Calculated properties

We ran LAK on r2SCAN geometries on an O atom (bonded to 1 In, 1 Ga and 2 Zn; 3.06 Å from the defect) at interstitial H (charge -1; as H on metal; nearest metals In at 1.8 Å, In at 2.0 Å, In at 2.9 Å, Zn at 3.0 Å and Zn at 3.0 Å) in a-In–Ga–Zn–O with cation ratio In:Ga:Zn = 1:1:2 (remark: such values missed their lab check; a learned potential made the glass; usually not the lowest form at this charge; includes a lasting rearrangement of the glass) and found that its quadrupole coupling C_Q of ¹⁷O is -2.00 MHz.
When gaseous CaMe⁺ (singlet, cation of: methylcalcium) is calculated with ωB97X-D3(BJ), the zero-point energy is 0.918 eV, the lowest harmonic wavenumber is 480 cm-1 and the highest harmonic wavenumber is 3092 cm-1.
When Te on C's site in 3C-SiC (F-43m) (charge +2, no free-carrier scattering, 1e20 defects/cm³) is calculated with r2SCAN + T-matrix and Boltzmann transport (remark: this method missed its lab check on dopants that give free carriers; the defect's scattering is probably a little low; may not be converged in the phonon mesh), the lattice thermal conductivity at 300 K (with only the defect's force-constant change) is 319 W/(m K).
We ran transition-state theory on HSE06-D3(BJ)//r2SCAN+rVV10 on 1,3-dimethylimidazol-2-ylidene adsorbed on model SiOCH: methylated a-SiO2, 2.8 Si-CH3 nm⁻², 1.4 OH nm⁻² (supercell area 1.45 nm², p_gas = 10 Pa) (remark: not checked against measurements; one patch of a glass that a learned potential made; the slab may have a lower form) and found that its log10 of the equilibrium fractional coverage by the intact molecule, ignoring reactions (250 °C) is -1.5.
We ran r2SCAN+rVV10 on originally bare AlN(10-10) in which 4.3 N per nm² were replaced by 3 Br apiece (surface unit cell of 0.93 nm²) (remark: a rebuilt layer, which a real surface needn't reach; from a provisional projection) and found that its mean Br-Al ICOHP (added Br bonded to 1 Al) is -6.86 eV and its mean Br-Al bond order ICOBI (added Br bonded to 1 Al) is 0.95.
When the gas-phase dissociation Sn(iPr)(NMe2)⁺ → Sn(iPr) + NMe2⁺ is calculated with ωB97M-V//ωB97X-D3(BJ) (remark: not checked against measurements; a ground state's spin is unsure; the ion is taken intact, though it has a lower isomer), the dissociation energy at 0 K is 4.27 eV.
We ran r²SCAN on an excess Cu atom in non-crystalline HfAl2O5 (charge state +1, ground-state site in each structural model, averaged over models) (remark: a learned potential made the glass) and found that its Bader charge of Cu is 0.68 e and its net spin moment is 0 μB.
We ran r²SCAN on an O atom (bonded to 1 In, 1 Ga and 1 Zn; 3.80 Å from the defect) at interstitial H (charge -1; as a hydroxyl; nearest metals Zn at 2.2 Å, In at 2.6 Å, Ga at 2.6 Å, In at 2.7 Å and In at 2.8 Å) in amorphous InGaZnO4 cooled from the melt at 3 K/ps (remark: not checked against measurements; a learned potential made the glass; metals trap two of the electrons, and in HSE06 such forms are almost never as stable as charge +1; includes a lasting rearrangement of the glass; without the cell's charged background, about 0.2 eV higher per unit of positive charge; with the core hole its sign may differ) and found that its initial-state O 1s binding-energy shift (relative to its element's mean in the defect-free film) is -0.07 eV and its initial-state O 1s binding-energy shift (relative to the same atom without the defect) is 0.07 eV.
When the point defect Se_{P} in indium phosphide ([defect] = 1×10²⁰ cm⁻³, q = +1, ignoring scattering from mobile carriers) is calculated with r2SCAN + T-matrix and Boltzmann transport (remark: this method missed its lab check on dopants that give free carriers; the defect's scattering is probably a little low), the lattice thermal conductivity at 200 K is 49.3 W/(m K), the lattice thermal conductivity at 400 K is 26.2 W/(m K) and the lattice thermal conductivity at 600 K is 17.2 W/(m K).
When aqueous Si–Si hydrolysis of the silicon model cluster Si(SiH3)(OH)F–SiH3 (extra explicit H2O: 3, medium: pure water, mechanism: associative) is calculated with PBE0-D3(BJ)/SMD//B3LYP-D4 (remark: this method missed its lab check; the change with temperature is unreliable), the log10 of the Eyring rate per bond in s⁻¹ (80 °C, in pure water) is -0.2 and the log10 of the Eyring rate per bond in s⁻¹ (160 °C, in pure water) is 0.7.
We ran r²SCAN on N bound to a monovacancy in ruthenium (P63/mmc) (N coordinated by 3 Ru) (remark: rough, from a coarse k-mesh) and found that its relaxation volume is 0.1 Å³.
We ran DD-RSH-CAM on the point defect Fe_{In} in InAl7N8 (Cm) (ordered alloy) (remark: this method missed its lab check on levels) and found that its emission width at 300 K (hole capture at charge -1) is 0.64 eV.
We ran HSE06-D3(BJ)//r2SCAN+rVV10 on the etch step (*Si)SiHF2 + HCl(g) → *SiH + SiHClF2(g) (HCl breaking the last Si-Si back bond) on Si(111) surface with each topmost Si atom bonded to one H atom (1.15 nm² supercell) (remark: its k-points omit Γ, so the gap may be too wide) and found that its calculated gap of the thin slab with its surface states (before the step) is 1.85 eV, its highest occupied level of the slab (before the step, relative to vacuum) is -5.56 eV, its lowest unoccupied level of the slab (before the step, relative to vacuum) is -3.71 eV, its calculated gap of the thin slab with its surface states (at the transition state) is 1.86 eV, its calculated gap of the thin slab with its surface states (after the step, with any gaseous product gone) is 1.85 eV and its highest occupied level of the slab (after the step, with any gaseous product gone, relative to vacuum) is -5.32 eV.
We ran r2SCAN + SOC + Boltzmann transport with a constant relaxation time on Sc5Pd4Si6 (Immm) (relaxed using the r2SCAN functional, a the shortest axis and c the longest) (remark: the same calculation in r2SCAN missed its lab check on Hall coefficients for a constant mean free path; so anisotropic that a polycrystal's value can lie far from the mean) and found that its ordinary weak-field Hall coefficient at 295 K (negative if electron-like) (field along a) is -9.39 ×10⁻¹⁰ m³/C, its ordinary weak-field Hall coefficient at 295 K (negative if electron-like) (field along b) is 14.2 ×10⁻¹⁰ m³/C, its ordinary weak-field Hall coefficient at 295 K (negative if electron-like) (field along c) is 17.9 ×10⁻¹⁰ m³/C and its ordinary weak-field Hall coefficient at 295 K (negative if electron-like) (averaged over directions) is 7.58 ×10⁻¹⁰ m³/C.
We ran RPBE//r2SCAN+rVV10 on the reaction Al* + 3 F* + CF3COOH(g) → Al vacancy + AlF2(CF3COO)(g) + HF(g) at a top Al atom (originally bonded to 3 O and 3 F) on fluorinated (0001)-oriented alpha-phase Al2O3, fluorine areal density 15.3×10¹⁴ cm⁻² (surface unit cell of 1.37 nm²) (remark: r2SCAN+rVV10 missed its lab check on which materials etch) and found that its overall reaction energy per atom removed is 2.37 eV.
When the gas-phase ion-pair formation e⁻ + Al(nPr)Cl → Al(nPr)⁺ + Cl⁻ + e⁻ is calculated with PBE0-D3(BJ)//ωB97X-D3(BJ) (remark: not checked against measurements), the thermochemical threshold energy at 0 K is 7.47 eV.
When the aqueous cleavage of the Si-O bond of C6H18O3Si3 (SMILES C[Si]1(C)O[Si](C)(C)[O:2][Si:1](C)(C)O1, between its mapped atoms) by OH⁻ (1 M etchant, 3 more waters treated explicitly, associative channel) is calculated with PBE0-D3(BJ)/SMD//B3LYP-D4 (remark: this method missed its lab check), the Gibbs energy barrier at 25 °C (largest rise from the reactants or any minimum reached first) is 74.0 kJ/mol and the log10 of the Eyring rate per bond in s⁻¹ (25 °C, 1 mol/L of etchant) is -0.2.
When charge-compensated Sr-doped tetragonal Hf0.5Zr0.5O2 (P42/nmc) with Sr on 3.12% of cation sites and vacancies on 1.56% of O sites (epitaxially strained to the (111) plane of the polar phase at -1% biaxial strain, in its own lowest-energy orientation, single Zr16Hf15SrO63 SQS) is calculated with DFT-LDA (remark: not checked against measurements; the tetragonal cell is distorted, and is tetragonal only on average), the shortest edge of the pseudocubic cell is 5.054 Å, the middle edge of the pseudocubic cell is 5.065 Å and the longest edge of the pseudocubic cell is 5.094 Å.
We ran r2SCAN+rVV10 with HSE06 band edges on the point defect C_{Se} in 3R-indium monoselenide (at the 3a Wyckoff position, CN = 3 (In), d_avg = 2.65 Å, Δμi = 0 for all exchanged species, referenced to the pure elements) (remark: not checked against measurements) and found that its formation energy with Fermi level in mid gap is 4.94 eV and its most stable charge with Fermi level in mid gap is -1 e.
When an In atom (bonded to 5 O; 2.77 Å from the defect) at interstitial H (charge +1; as a hydroxyl; nearest metals Zn at 2.5 Å, In at 2.5 Å, Zn at 2.7 Å, In at 2.8 Å and Ga at 3.5 Å) in a-In–Ga–Zn–O with cation ratio In:Ga:Zn = 3:1:2 is calculated with HSE06 on r2SCAN geometries (remark: such values missed their lab check, which had only other elements; a learned potential made the glass; includes a lasting rearrangement of the glass), the quadrupole coupling C_Q of ¹¹⁵In is -414 MHz.
We ran r²SCAN on an ordered alloy with Al substituting for 1 of 2 Ga atoms in gallium nitride (P63mc) (wurtzite-derived GaAlN2 cell in P3m1, no net charge, (0001) planes fully occupied by aluminum, shear loading along [-12-10] on (10-10), relaxed so that only the applied shear stress remains) (remark: not checked against measurements; earlier instabilities weren't tested) and found that its ideal shear strength (first peak of the true stress) is 20.6 GPa, its engineering shear strain at the peak stress is 24.5 % and its change in the ideal shear strength from the pure host's is -0.4 %.
When the oxidation of the Si–H bond in the silicon cluster model SiH(SiH3)2–H by aqueous H2SO5 (+3 explicit H2O, [preassociated etchant] = 1 M, one-step oxidation) is calculated with r2SCAN-D4/SMD//B3LYP-D4 (remark: this method missed its lab check; B3LYP-D4 and ωB97M-V disagree, so the saddle may be misplaced), the Gibbs energy barrier at 25 °C (largest rise from the reactants or any minimum reached first) is 80.5 kJ/mol and the log10 of the Eyring rate per bond in s⁻¹ (25 °C, 1 mol/L of preassociated etchant) is -1.3.
We ran r²SCAN on a Zn atom (bonded to 5 O at 2.01 to 2.16 Å) (the higher in coupling of 2 such) in a-In–Ga–Zn–O with cation ratio In:Ga:Zn = 1:3:6 (defect-free, melt-quenched sample 4) (remark: such values missed their lab check; a learned potential made the glass) and found that its quadrupole coupling C_Q of ⁶⁷Zn is 16.7 MHz and its field-gradient asymmetry η is 0.83.
We ran B2GP-PLYP-D3(BJ)//ωB97X-D3(BJ) on the gas-phase dissociative electron attachment e⁻ + GeHMeCl2 → GeHMeCl + Cl⁻ (remark: not checked against measurements) and found that its thermochemical threshold energy at 0 K is 0.66 eV.